Relaxed structures from a DFT study of these cases:
- a Si dangling bond (backed by three Si) with B in place of the Si near the interface of HfSiO4 on Si(001)
- a Si dangling bond (backed by three Si) near the interface of HfSiO4 on Si(001)

They can include metastable forms and reference structures, such as a clean host or a free molecule. Learned potentials proposed many of the starting structures, and made any amorphous part.

A periodic cell (BH3Hf19O88Si122, charge -1, net moment 1 μB), relaxed in r2SCAN:
233
Lattice="10.8885 0 0 0 10.8885 0 -1.2979 0.0441 32.6726" pbc="T T T"
O 3.56 6.826 0.043
O 9.208 1.431 0.123
O 1.178 3.935 0.063
Si 4.849 5.844 0.436
Si 0.228 5.224 0.462
Si 5.761 10.103 0.533
Si 8.068 2.495 0.635
Si 10.261 0.291 0.663
Si 2.538 7.933 0.748
Si 2.253 2.887 0.758
B 7.239 8.788 1.038
Si 9.288 4.193 1.721
Si 6.499 7.051 1.708
Si 6.451 1.225 1.764
Si 8.986 9.49 1.758
Si 3.834 4.185 1.889
Si 3.834 9.547 1.851
Si 0.979 1.386 2.018
Si 1.067 6.736 2.062
Si 7.836 5.549 3.029
Si 5.165 2.696 3.128
Si 10.469 8.204 3.148
Si 2.431 10.888 3.21
Si 7.843 0.027 3.258
Si 10.545 2.846 3.271
Si 5.093 8.149 3.272
Si 2.478 5.439 3.379
Si 6.532 4.121 4.457
Si 9.158 6.83 4.533
Si 1.017 9.529 4.523
Si 3.773 1.395 4.554
Si 9.191 1.436 4.594
Si 6.469 9.545 4.596
Si 1.048 4.104 4.665
Si 3.784 6.841 4.697
Si 5.117 0.034 5.939
Si 10.581 0.043 5.901
Si 7.842 2.799 5.926
Si 5.184 5.437 5.928
Si 10.541 5.5 5.934
Si 7.831 8.178 5.942
Si 2.413 2.716 5.967
Si 2.366 8.21 5.96
Si 1.044 1.361 7.322
Si 6.485 1.412 7.277
Si 3.792 4.102 7.286
Si 9.204 4.13 7.315
Si 1.014 6.846 7.304
Si 6.501 6.809 7.33
Si 3.747 9.571 7.316
Si 9.218 9.561 7.263
Si 7.851 0.03 8.619
Si 2.41 5.477 8.622
Si 2.403 0.025 8.704
Si -0.318 2.75 8.665
Si 5.142 2.757 8.656
Si 7.862 5.471 8.71
Si -0.328 8.213 8.656
Si 5.117 8.188 8.666
Si 3.797 1.407 10.023
Si 9.185 1.379 10.011
Si 1.075 4.12 10.005
Si 3.742 6.824 10.027
Si 9.222 6.862 10.04
Si 1.034 9.533 10.047
Si 6.509 9.559 10.013
Si 6.482 4.101 10.055
Si -0.346 0.014 11.365
Si 5.157 0.043 11.374
Si 7.823 2.708 11.408
Si 2.465 2.789 11.373
Si -0.281 5.496 11.36
Si 5.112 5.48 11.396
Si 2.394 8.173 11.42
Si 7.855 8.202 11.409
Si 1.077 1.385 12.622
Si 9.222 4.122 12.655
Si 3.805 9.563 12.711
Si 6.462 1.361 12.838
Si 3.803 4.129 12.818
Si 1.043 6.81 12.816
Si 6.468 6.838 12.757
Si 9.204 9.566 12.792
Si -0.253 2.764 13.924
Si 2.417 0.048 13.999
Si 7.83 5.407 14.038
Si 5.145 8.253 14.137
Si 5.129 2.753 14.235
Si 2.444 5.482 14.199
Si -0.346 8.181 14.158
Si 7.824 10.872 14.206
Si 9.296 1.456 15.291
Si 1.035 4.04 15.418
Si 9.067 6.828 15.43
Si 1.129 9.569 15.4
Si 3.647 1.384 15.504
Si 3.835 6.878 15.547
Si 6.582 4.079 15.576
Si 6.502 9.498 15.686
Si -0.151 0.201 16.604
Si -0.518 5.307 16.581
Si 5.603 5.882 16.713
Si 8.342 2.971 16.798
Si 2.717 8.533 16.822
Si 4.88 10.794 16.824
Si 1.995 2.446 16.889
Si 7.305 7.546 16.893
O 9.341 4.211 17.253
O 0.878 1.277 17.373
O 3.83 9.646 17.53
H 9.957 10.348 17.625
O 0.304 6.183 17.676
O 5.344 0.819 18.114
O 8.199 2.047 18.109
H 5.226 5.528 18.104
O 2.057 8.211 18.288
O 2.363 2.974 18.376
O 7.618 7.534 18.508
Hf 0.574 7.16 19.317
O 3.145 0.638 19.631
Si 4.777 0.995 19.614
O -0.312 0.445 19.846
O 9.909 8.559 19.779
Hf 3.189 9.41 19.897
Hf 8.837 1.717 19.961
Hf 1.512 2.091 19.991
O 9.804 5.879 20.015
O 4.149 7.725 20.077
O 5.086 2.439 20.242
O -0.121 3.257 20.154
O 7.509 0.38 20.304
O 4.333 5.037 20.263
O 1.944 6.243 20.323
Hf 8.232 7.283 20.372
O 1.267 9.207 20.358
O 8.316 3.63 20.457
Si -0.233 9.836 20.519
O 5.2 10.532 20.477
Si 9.706 4.383 20.729
Si 3.515 6.365 20.735
Si 4.24 3.611 21.025
O 2.698 3.164 21.102
O 7.597 8.983 21.28
Si 6.621 10.358 21.449
O 7.043 6.219 21.664
O 1.391 0.94 21.9
O 9.338 1.653 22.109
O 3.174 9.753 22.059
O -0.63 9.898 22.08
O 9.953 4.725 22.304
O 3.625 6.576 22.314
O 9.293 7.355 22.353
O 4.902 3.871 22.515
O 5.739 9.243 22.616
Si 2.673 0.288 22.727
O 6.921 0.566 22.658
O 3.843 1.345 22.931
Si 8.029 1.662 23.13
Si 9.659 6.031 23.23
Hf 7.348 8.001 23.209
Hf -0.174 0.38 23.333
Hf 6.55 5.032 23.346
Hf 4.134 8.189 23.34
O 7.345 3.105 23.375
O 5.738 6.961 23.911
O 2.094 7.975 24.036
O 8.249 5.897 24.065
O 1.861 10.884 24.113
Hf 4.591 2.665 24.223
O 0.045 6.18 24.186
O 8.916 0.993 24.361
O 7.851 9.142 24.666
Si 1.347 6.803 24.894
O 5.697 1.28 25.025
O -0.227 10.009 24.961
O 5.633 4.372 25.175
O 2.433 5.636 25.217
O 3.99 9.202 25.178
O 3.021 3.093 25.338
Hf 1.776 9.411 25.752
Hf 8.879 10.316 25.815
Si 2.534 4.367 26.222
O 0.968 7.663 26.212
Si 5.925 1.078 26.594
Si 4.538 9.25 26.715
O 7.464 0.674 26.938
O -1.031 1.163 26.97
O 1.079 4.242 26.953
O 5.678 8.152 27.062
O 5.075 10.714 27.099
Hf 5.725 4.407 27.24
O 1.234 10.641 27.2
O 5.615 2.477 27.299
O 3.6 4.601 27.448
O 9.01 9.15 27.403
O 3.164 9.074 27.529
O 7.651 4.676 27.748
Si 0.238 0.765 27.838
O 1.167 1.991 28.435
O 5.216 6.126 28.636
Si 5.836 7.63 28.618
Hf 8.435 1.077 28.703
Hf 0.623 4.073 28.809
O 9.592 3.173 28.914
Si 8.512 8.862 28.907
Si 8.671 4.569 29.005
O 7.423 7.648 28.984
O 3.577 0.817 29.128
O -0.899 5.577 29.071
O -0.553 0.272 29.194
O 5.271 3.802 29.528
O 7.872 10.236 29.465
Si 2.344 1.673 29.625
O 1.639 5.7 29.646
O 4.95 8.545 29.583
Hf 3.695 5.042 29.715
O 7.175 2.054 29.777
O -1.044 8.485 29.816
Hf 3.405 9.757 29.775
O 2.441 3.293 29.92
O 1.659 8.762 29.985
O 7.739 4.523 30.34
Si 6.554 3.38 30.433
Hf 0.212 7.009 30.442
O 1.612 0.649 30.66
Hf 0.211 10.092 30.781
O 3.982 5.421 31.583
O 3.951 10.149 31.642
O -0.95 6.094 31.722
O 6.086 3.181 31.953
O -1.087 10.8 32.013
O 0.369 8.431 32.086
H 1.667 2.239 32.337

A periodic cell (BH3Hf19O88Si122, charge +1, net moment 1 μB), relaxed in r2SCAN:
233
Lattice="10.8885 0 0 0 10.8885 0 -1.2979 0.0441 32.6726" pbc="T T T"
O 9.208 1.445 0.125
O 1.171 3.94 0.058
O 3.557 6.829 0.058
Si 0.225 5.234 0.437
Si 4.834 5.84 0.406
Si 5.708 10.153 0.526
Si 10.268 0.318 0.649
Si 8.067 2.514 0.62
Si 2.251 2.889 0.729
Si 2.523 7.936 0.729
B 7.214 8.81 1.129
Si 9.293 4.201 1.71
Si 6.494 7.024 1.724
Si 6.444 1.249 1.751
Si 9.007 9.492 1.769
Si 3.812 9.55 1.848
Si 3.835 4.18 1.869
Si 0.987 1.396 2.01
Si 1.065 6.736 2.051
Si 7.851 5.54 3.039
Si 5.156 2.702 3.125
Si 2.423 0.007 3.211
Si 10.477 8.188 3.157
Si 7.802 0.03 3.255
Si 10.547 2.853 3.259
Si 5.091 8.185 3.276
Si 2.479 5.435 3.361
Si 6.535 4.113 4.45
Si 3.771 1.398 4.55
Si 9.16 6.827 4.538
Si 1.022 9.525 4.519
Si 9.203 1.421 4.566
Si 6.461 9.554 4.62
Si 1.053 4.104 4.655
Si 3.799 6.824 4.674
Si 10.583 0.033 5.896
Si 7.843 2.777 5.911
Si 5.194 5.43 5.924
Si 10.546 5.496 5.934
Si 2.383 8.205 5.944
Si 7.833 8.176 5.947
Si 5.105 0.043 5.952
Si 2.413 2.717 5.964
Si 1.044 1.358 7.311
Si 6.488 1.41 7.275
Si 3.794 4.099 7.277
Si 9.209 4.115 7.298
Si 1.026 6.841 7.291
Si 6.501 6.806 7.324
Si 3.746 9.565 7.311
Si 9.219 9.558 7.259
Si 7.851 0.026 8.622
Si 2.415 5.473 8.622
Si -0.321 8.208 8.649
Si 2.398 0.019 8.702
Si -0.316 2.743 8.664
Si 5.143 2.756 8.658
Si 7.863 5.459 8.699
Si 5.117 8.184 8.668
Si 3.796 1.4 10.012
Si 9.187 1.374 10.005
Si 1.077 4.114 9.995
Si 6.484 4.098 10.048
Si 3.744 6.822 10.022
Si 9.226 6.852 10.022
Si 1.036 9.528 10.041
Si 6.508 9.553 10.006
Si 5.154 0.038 11.375
Si 7.824 2.703 11.409
Si 2.464 2.784 11.375
Si -0.278 5.489 11.358
Si 5.114 5.476 11.399
Si 2.395 8.169 11.423
Si 7.856 8.192 11.405
Si -0.347 10.896 11.368
Si 1.078 1.377 12.617
Si 9.222 4.119 12.646
Si 3.806 9.557 12.709
Si 6.461 1.356 12.829
Si 3.805 4.123 12.812
Si 1.046 6.802 12.808
Si 6.467 6.836 12.752
Si 9.202 9.555 12.783
Si -0.256 2.759 13.932
Si 2.415 0.043 14.01
Si 7.832 5.402 14.044
Si 5.144 8.246 14.145
Si 5.131 2.749 14.236
Si 2.447 5.479 14.202
Si -0.345 8.171 14.155
Si 7.819 10.862 14.201
Si 9.287 1.442 15.28
Si 1.041 4.035 15.41
Si 9.067 6.825 15.424
Si 1.123 9.555 15.391
Si 3.651 1.386 15.497
Si 6.583 4.074 15.572
Si 3.833 6.872 15.551
Si 6.505 9.492 15.679
Si -0.165 0.182 16.596
Si -0.51 5.307 16.593
Si 5.6 5.87 16.72
Si 8.345 2.958 16.806
Si 2.712 8.533 16.834
Si 4.88 10.793 16.829
Si 1.987 2.435 16.897
Si 7.307 7.538 16.904
O 9.348 4.2 17.235
O 0.873 1.262 17.328
O 3.829 9.645 17.5
H 9.949 10.334 17.622
O 0.308 6.19 17.67
O 5.346 0.811 18.114
O 8.207 2.032 18.105
H 5.221 5.504 18.107
O 2.043 8.222 18.287
O 2.347 2.96 18.377
O 7.624 7.534 18.506
Hf 0.575 7.164 19.33
O 3.145 0.638 19.627
Si 4.778 0.995 19.618
O -0.307 0.444 19.847
O 9.906 8.562 19.78
Hf 3.189 9.419 19.948
Hf 8.84 1.712 19.976
Hf 1.518 2.1 20.029
O 9.807 5.88 20.012
O 4.154 7.73 20.051
O 5.088 2.445 20.232
O -0.114 3.261 20.163
O 7.505 0.381 20.31
O 4.344 5.044 20.254
O 1.954 6.246 20.316
O 8.322 3.63 20.449
Hf 8.235 7.285 20.386
O 1.262 9.193 20.374
Si -0.235 9.836 20.526
O 5.197 10.536 20.487
Si 9.708 4.385 20.733
Si 3.527 6.373 20.725
Si 4.254 3.622 21.022
O 2.71 3.179 21.112
O 7.593 8.984 21.286
Si 6.62 10.36 21.46
O 7.045 6.221 21.666
O 1.397 0.944 21.905
O 9.339 1.655 22.111
O 3.172 9.755 22.073
O -0.632 9.905 22.086
O 9.951 4.729 22.306
O 3.638 6.596 22.301
O 9.297 7.358 22.35
O 4.915 3.878 22.511
O 5.735 9.244 22.627
Si 2.677 0.293 22.741
O 6.922 0.569 22.666
O 3.849 1.347 22.927
Si 8.031 1.665 23.135
Si 9.665 6.036 23.233
Hf 7.351 8.002 23.216
Hf -0.174 0.386 23.338
Hf 6.561 5.032 23.348
O 7.353 3.11 23.378
Hf 4.143 8.182 23.364
O 5.742 6.961 23.924
O 2.093 7.979 24.037
O 8.253 5.911 24.067
O 1.862 10.895 24.123
Hf 4.591 2.672 24.215
O 0.047 6.185 24.192
O 8.921 0.996 24.364
O 7.85 9.148 24.668
Si 1.353 6.804 24.896
O 5.702 1.297 25.025
O -0.222 10.009 24.968
O 5.635 4.377 25.173
O 2.443 5.639 25.217
O 3.969 9.199 25.208
O 3.028 3.093 25.343
Hf 1.759 9.416 25.749
Hf 8.876 10.319 25.814
Si 2.538 4.368 26.219
O 0.984 7.661 26.222
Si 5.928 1.091 26.591
Si 4.541 9.266 26.732
O 7.463 0.673 26.935
O 1.082 4.243 26.949
O -1.029 1.164 26.971
O 5.687 8.176 27.083
O 5.064 10.737 27.098
Hf 5.734 4.417 27.222
O 1.226 10.613 27.235
O 5.638 2.49 27.309
O 9.006 9.155 27.404
O 3.6 4.601 27.454
O 3.188 9.084 27.585
O 7.653 4.694 27.745
Si 0.236 0.763 27.841
O 1.173 1.986 28.432
O 5.217 6.13 28.63
Si 5.838 7.634 28.63
Hf 8.428 1.086 28.696
Hf 0.625 4.069 28.799
O 9.592 3.186 28.909
Si 8.503 8.872 28.904
Si 8.671 4.582 28.999
O 7.424 7.651 29.002
O 3.583 0.809 29.14
O -0.896 5.59 29.07
O -0.563 0.293 29.206
O 5.269 3.805 29.535
O 7.867 10.246 29.468
Si 2.348 1.67 29.623
O 1.64 5.699 29.645
O 4.954 8.53 29.619
Hf 3.698 5.042 29.688
Hf 3.398 9.738 29.732
O 7.183 2.058 29.798
O -1.048 8.497 29.811
O 2.443 3.291 29.92
O 1.646 8.755 29.983
O 7.742 4.535 30.339
Si 6.558 3.391 30.426
Hf 0.2 7.006 30.401
O 1.613 0.643 30.661
Hf 0.207 10.091 30.76
O 3.997 5.438 31.576
O 3.973 10.133 31.638
O -0.961 6.11 31.714
O 6.085 3.202 31.954
O -1.092 10.773 32.028
O 0.363 8.431 32.08
H 1.658 2.234 32.311

A periodic cell (BH3Hf19O88Si122, charge +2), relaxed in r2SCAN:
233
Lattice="10.8885 0 0 0 10.8885 0 -1.2979 0.0441 32.6726" pbc="T T T"
O 9.207 1.447 0.126
O 1.169 3.937 0.057
O 3.563 6.831 0.062
Si 0.227 5.235 0.425
Si 4.838 5.839 0.397
Si 5.707 10.152 0.518
Si 10.268 0.32 0.642
Si 8.066 2.518 0.613
Si 2.253 2.887 0.718
Si 2.523 7.937 0.72
B 7.214 8.811 1.123
Si 6.444 1.249 1.742
Si 9.295 4.203 1.701
Si 6.494 7.024 1.716
Si 3.812 9.55 1.843
Si 9.006 9.494 1.761
Si 3.835 4.18 1.858
Si 0.987 1.397 2.004
Si 1.066 6.735 2.043
Si 7.852 5.54 3.032
Si 5.156 2.7 3.118
Si 10.477 8.188 3.148
Si 2.423 0.007 3.206
Si 7.801 0.03 3.249
Si 10.545 2.856 3.252
Si 5.093 8.185 3.27
Si 2.48 5.433 3.353
Si 6.535 4.112 4.438
Si 3.771 1.398 4.54
Si 9.16 6.827 4.527
Si 1.02 9.524 4.508
Si 9.203 1.421 4.554
Si 1.054 4.103 4.645
Si 6.462 9.553 4.611
Si 3.8 6.823 4.662
Si 5.105 0.043 5.947
Si 10.581 0.031 5.891
Si 7.842 2.777 5.906
Si 5.195 5.428 5.92
Si 10.545 5.496 5.929
Si 2.382 8.204 5.938
Si 7.834 8.175 5.943
Si 2.414 2.716 5.96
Si 1.044 1.357 7.3
Si 6.488 1.408 7.266
Si 3.796 4.098 7.268
Si 9.209 4.114 7.287
Si 1.027 6.84 7.28
Si 6.502 6.804 7.313
Si 3.746 9.563 7.3
Si 9.219 9.557 7.251
Si 7.85 0.024 8.621
Si 2.417 5.472 8.62
Si -0.321 8.206 8.648
Si 2.398 0.017 8.699
Si -0.316 2.74 8.662
Si 5.142 2.754 8.657
Si 7.863 5.457 8.698
Si 5.117 8.183 8.665
Si 3.794 1.395 10.004
Si 9.187 1.373 9.997
Si 1.077 4.112 9.986
Si 6.484 4.095 10.041
Si 3.746 6.821 10.014
Si 9.226 6.849 10.014
Si 1.038 9.525 10.033
Si 6.507 9.551 9.998
Si 5.151 0.034 11.377
Si 7.825 2.7 11.41
Si 2.462 2.782 11.377
Si -0.277 5.485 11.358
Si 5.114 5.473 11.399
Si 2.396 8.168 11.425
Si 7.854 8.189 11.404
Si -0.348 10.893 11.369
Si 1.078 1.373 12.611
Si 9.222 4.118 12.641
Si 6.465 6.836 12.747
Si 3.807 9.553 12.708
Si 6.46 1.354 12.822
Si 3.805 4.121 12.807
Si 1.048 6.798 12.801
Si 9.201 9.55 12.774
Si -0.259 2.756 13.942
Si 2.413 0.043 14.019
Si 7.833 5.4 14.049
Si 5.131 2.748 14.237
Si 2.449 5.478 14.206
Si -0.345 8.166 14.154
Si 5.142 8.241 14.153
Si 7.816 10.857 14.198
Si 9.281 1.431 15.274
Si 1.045 4.032 15.405
Si 9.067 6.826 15.42
Si 1.118 9.548 15.385
Si 3.652 1.391 15.493
Si 6.582 4.073 15.571
Si 3.83 6.869 15.556
Si 6.508 9.49 15.674
Si -0.176 0.169 16.595
Si -0.506 5.307 16.604
Si 5.596 5.863 16.729
Si 8.347 2.949 16.816
Si 2.704 8.535 16.844
Si 4.88 10.795 16.833
Si 1.98 2.43 16.909
Si 7.307 7.533 16.915
O 9.352 4.193 17.223
O 0.868 1.252 17.297
O 3.828 9.646 17.471
H 9.944 10.324 17.627
O 0.308 6.194 17.668
O 5.345 0.805 18.118
O 8.212 2.022 18.107
H 5.216 5.49 18.112
O 2.027 8.234 18.287
O 2.334 2.95 18.384
O 7.626 7.534 18.508
Hf 0.574 7.168 19.342
O 3.144 0.636 19.628
Si 4.777 0.995 19.625
O 9.905 8.566 19.784
O -0.303 0.442 19.851
Hf 8.842 1.706 19.992
O 9.81 5.88 20.011
O 4.152 7.735 20.031
Hf 3.189 9.428 20.004
Hf 1.52 2.105 20.064
O 5.086 2.448 20.229
O -0.109 3.263 20.171
O 7.499 0.383 20.315
O 4.351 5.048 20.25
O 1.96 6.247 20.31
O 8.325 3.629 20.442
Hf 8.235 7.285 20.401
O 1.258 9.183 20.393
Si -0.238 9.835 20.538
O 5.193 10.539 20.498
Si 9.708 4.387 20.737
Si 3.534 6.379 20.718
Si 4.265 3.629 21.027
O 2.718 3.191 21.123
O 7.593 8.986 21.293
Si 6.618 10.36 21.472
O 7.047 6.221 21.668
O 1.401 0.945 21.917
O 9.336 1.656 22.113
O 3.171 9.761 22.094
O -0.636 9.91 22.096
O 9.946 4.731 22.309
O 3.645 6.611 22.291
O 9.301 7.359 22.348
O 4.925 3.883 22.513
O 5.733 9.242 22.634
O 6.922 0.57 22.674
Si 2.679 0.302 22.763
O 3.855 1.353 22.927
Si 8.032 1.666 23.143
Si 9.669 6.04 23.236
Hf 7.356 8.002 23.227
Hf -0.174 0.386 23.356
O 7.36 3.112 23.385
Hf 6.569 5.029 23.358
Hf 4.152 8.175 23.385
O 5.746 6.959 23.934
O 2.1 7.981 24.045
O 8.257 5.922 24.07
O 1.862 10.906 24.142
Hf 4.594 2.677 24.222
O 0.055 6.188 24.189
O 8.925 0.997 24.369
O 7.848 9.155 24.671
Si 1.358 6.804 24.901
O 5.698 1.296 25.028
O -0.221 10.007 24.976
O 5.637 4.378 25.173
O 2.448 5.639 25.217
O 3.972 9.208 25.216
O 3.029 3.093 25.345
Hf 1.761 9.414 25.763
Hf 8.876 10.319 25.824
Si 2.537 4.368 26.22
O 0.987 7.657 26.228
Si 5.927 1.094 26.596
Si 4.546 9.272 26.738
O 7.463 0.674 26.936
O 1.08 4.244 26.946
O -1.03 1.163 26.971
O 5.691 8.181 27.088
O 5.064 10.743 27.109
Hf 5.735 4.421 27.225
O 5.642 2.494 27.311
O 1.217 10.598 27.255
O 9 9.151 27.407
O 3.598 4.601 27.456
O 3.19 9.085 27.588
O 7.652 4.7 27.746
Si 0.232 0.763 27.845
O 1.173 1.986 28.429
O 5.214 6.132 28.63
Si 5.837 7.635 28.635
Hf 8.423 1.091 28.699
Hf 0.623 4.068 28.794
O 9.59 3.191 28.908
Si 8.496 8.875 28.908
Si 8.67 4.588 28.998
O 7.421 7.652 29.012
O 3.583 0.809 29.14
O -0.896 5.596 29.069
O -0.57 0.303 29.212
O 5.268 3.807 29.533
O 7.863 10.25 29.47
Si 2.347 1.671 29.62
O 1.64 5.7 29.642
O 4.949 8.529 29.624
Hf 3.695 5.042 29.68
Hf 3.393 9.737 29.723
O 7.183 2.06 29.807
O -1.051 8.502 29.811
O 2.44 3.291 29.92
O 1.641 8.752 29.98
O 7.741 4.54 30.34
Si 6.557 3.397 30.424
Hf 0.198 7.008 30.386
O 1.611 0.644 30.66
Hf 0.207 10.092 30.754
O 3.999 5.436 31.572
O 3.968 10.132 31.637
O -0.961 6.113 31.71
O 6.082 3.211 31.954
O -1.089 10.772 32.029
O 0.363 8.433 32.078
H 1.659 2.227 32.305

A periodic cell (BH3Hf19O88Si122), relaxed in r2SCAN:
233
Lattice="10.8885 0 0 0 10.8885 0 -1.2979 0.0441 32.6726" pbc="T T T"
O 3.562 6.833 0.048
O 9.217 1.449 0.123
O 1.181 3.945 0.057
Si 0.233 5.236 0.444
Si 4.84 5.846 0.411
Si 5.716 10.157 0.529
Si 8.077 2.517 0.624
Si 10.275 0.321 0.653
Si 2.262 2.896 0.733
Si 2.531 7.94 0.732
B 7.224 8.814 1.129
Si 9.3 4.205 1.716
Si 6.503 7.028 1.728
Si 6.452 1.253 1.755
Si 9.016 9.495 1.774
Si 3.843 4.186 1.875
Si 3.821 9.554 1.851
Si 0.997 1.399 2.01
Si 1.074 6.74 2.055
Si 7.859 5.544 3.044
Si 5.165 2.708 3.13
Si 2.433 0.012 3.215
Si 10.486 8.193 3.162
Si 7.81 0.034 3.26
Si 10.558 2.855 3.261
Si 5.1 8.189 3.28
Si 2.487 5.44 3.366
Si 6.545 4.117 4.459
Si 9.169 6.832 4.545
Si 1.033 9.529 4.526
Si 3.78 1.402 4.557
Si 9.214 1.424 4.572
Si 6.47 9.558 4.628
Si 1.061 4.107 4.661
Si 3.808 6.829 4.681
Si 10.594 0.038 5.899
Si 7.855 2.781 5.913
Si 5.203 5.436 5.928
Si 10.556 5.5 5.936
Si 2.394 8.21 5.949
Si 5.115 0.048 5.955
Si 2.422 2.722 5.967
Si 7.843 8.181 5.95
Si 1.055 1.364 7.32
Si 6.499 1.415 7.282
Si 3.803 4.104 7.285
Si 9.22 4.12 7.306
Si 1.036 6.845 7.298
Si 6.511 6.811 7.332
Si 3.756 9.57 7.321
Si 9.23 9.564 7.266
Si 7.862 0.031 8.622
Si 2.424 5.478 8.623
Si -0.309 8.213 8.649
Si 2.409 0.025 8.704
Si -0.306 2.748 8.665
Si 5.154 2.762 8.657
Si 7.875 5.464 8.7
Si 5.128 8.189 8.67
Si 3.808 1.407 10.018
Si 9.197 1.38 10.011
Si 1.087 4.121 10.003
Si 3.753 6.826 10.028
Si 9.238 6.857 10.029
Si 1.044 9.534 10.047
Si 6.521 9.559 10.013
Si 6.494 4.103 10.054
Si -0.336 0.015 11.365
Si 5.168 0.044 11.371
Si 7.833 2.709 11.407
Si 2.476 2.789 11.37
Si -0.268 5.495 11.357
Si 5.124 5.482 11.395
Si 2.404 8.174 11.419
Si 7.869 8.198 11.403
Si 1.088 1.387 12.619
Si 9.233 4.123 12.652
Si 3.816 9.564 12.709
Si 6.472 1.362 12.835
Si 3.815 4.129 12.815
Si 1.054 6.81 12.813
Si 6.48 6.84 12.754
Si 9.214 9.565 12.788
Si -0.243 2.764 13.921
Si 2.427 0.049 13.996
Si 7.841 5.409 14.035
Si 5.156 8.254 14.133
Si 5.14 2.754 14.231
Si 2.455 5.483 14.195
Si -0.336 8.181 14.154
Si 7.834 10.871 14.201
Si 9.304 1.456 15.286
Si 1.044 4.042 15.413
Si 9.077 6.829 15.427
Si 1.138 9.57 15.394
Si 3.657 1.386 15.499
Si 3.845 6.88 15.542
Si 6.592 4.081 15.571
Si 6.511 9.5 15.681
Si -0.143 0.2 16.598
Si -0.507 5.31 16.579
Si 5.613 5.883 16.709
Si 8.35 2.972 16.793
Si 2.725 8.535 16.818
Si 4.888 10.797 16.82
Si 2.002 2.448 16.883
Si 7.313 7.549 16.888
O 9.351 4.211 17.245
O 0.888 1.278 17.362
O 3.838 9.648 17.519
H 9.967 10.345 17.619
O 0.314 6.186 17.672
O 5.352 0.82 18.109
O 8.204 2.049 18.102
H 5.235 5.526 18.098
O 2.061 8.217 18.281
O 2.369 2.98 18.368
O 7.626 7.54 18.501
Hf 0.579 7.167 19.313
O 3.15 0.643 19.623
Si 4.783 1 19.608
O -0.309 0.453 19.84
O 9.911 8.566 19.774
Hf 3.192 9.416 19.894
Hf 8.84 1.725 19.957
Hf 1.517 2.1 19.984
O 9.808 5.887 20.011
O -0.116 3.264 20.15
O 4.157 7.733 20.066
O 5.091 2.447 20.232
O 7.513 0.389 20.304
O 4.338 5.047 20.253
O 1.95 6.253 20.32
Hf 8.239 7.293 20.366
O 1.27 9.213 20.351
O 8.322 3.638 20.455
Si -0.23 9.844 20.511
O 5.203 10.54 20.475
Si 9.712 4.391 20.726
Si 3.522 6.375 20.727
Si 4.244 3.62 21.012
O 2.703 3.171 21.095
O 7.596 8.989 21.277
Si 6.623 10.366 21.445
O 7.045 6.228 21.66
O 1.394 0.948 21.893
O 9.341 1.662 22.108
O 3.175 9.756 22.055
O -0.626 9.907 22.074
O 9.961 4.734 22.3
O 3.634 6.589 22.306
O 9.296 7.363 22.351
O 4.906 3.88 22.503
O 5.738 9.249 22.619
Si 2.676 0.292 22.718
O 6.923 0.571 22.658
O 3.847 1.347 22.923
Si 8.03 1.67 23.126
Si 9.664 6.038 23.227
Hf 7.35 8.006 23.202
Hf -0.172 0.394 23.318
Hf 6.556 5.041 23.33
Hf 4.136 8.194 23.341
O 7.342 3.11 23.372
O 5.74 6.966 23.91
O 2.088 7.983 24.027
O 8.251 5.902 24.059
O 1.864 10.893 24.106
Hf 4.597 2.671 24.202
O 0.044 6.187 24.193
O 8.918 0.999 24.357
O 7.854 9.144 24.665
Si 1.351 6.809 24.89
O 5.706 1.297 25.02
O -0.219 10.017 24.958
O 5.637 4.381 25.169
O 2.441 5.645 25.216
O 3.97 9.198 25.199
O 3.035 3.1 25.334
Hf 1.759 9.425 25.732
Hf 8.879 10.322 25.801
Si 2.544 4.372 26.214
O 0.984 7.67 26.214
Si 5.931 1.091 26.585
Si 4.54 9.265 26.724
O 7.467 0.674 26.931
O 1.09 4.242 26.948
O -1.025 1.17 26.968
O 5.688 8.175 27.074
O 5.068 10.736 27.09
Hf 5.738 4.416 27.213
O 1.236 10.627 27.217
O 5.639 2.489 27.305
O 3.606 4.604 27.448
O 9.015 9.162 27.398
O 3.19 9.085 27.58
O 7.659 4.69 27.739
Si 0.242 0.766 27.835
O 1.175 1.988 28.434
O 5.225 6.129 28.626
Si 5.845 7.634 28.621
Hf 8.435 1.084 28.691
Hf 0.631 4.072 28.799
O 9.598 3.185 28.906
Si 8.513 8.873 28.896
Si 8.677 4.581 28.994
O 7.432 7.653 28.987
O 3.585 0.811 29.139
O -0.891 5.589 29.067
O -0.555 0.286 29.197
O 5.273 3.803 29.535
O 7.874 10.244 29.464
Si 2.35 1.672 29.625
O 1.646 5.701 29.644
O 4.963 8.53 29.612
Hf 3.706 5.043 29.692
Hf 3.407 9.739 29.736
O 7.19 2.059 29.789
O -1.041 8.495 29.807
O 2.449 3.293 29.918
O 1.655 8.761 29.983
O 7.746 4.535 30.333
Si 6.564 3.389 30.425
Hf 0.208 7.008 30.409
O 1.614 0.649 30.664
Hf 0.212 10.094 30.764
O 4.001 5.442 31.574
O 3.982 10.134 31.636
O -0.954 6.109 31.714
O 6.095 3.2 31.951
O -1.092 10.777 32.022
O 0.369 8.434 32.078
H 1.67 2.246 32.312
